a CuInP2S6-type monolayer of CuInP2S6 at the transition state of uniform reversal with its dipole like the polar form's, the polar form is taken with its dipole pointing up, in an applied vertical field D/ε0, positive upward, atoms held fixed; LDA (remark: not checked against measurements); energy relative to its polar form at 2 V/nm: 228.39 meV per 10-atom cell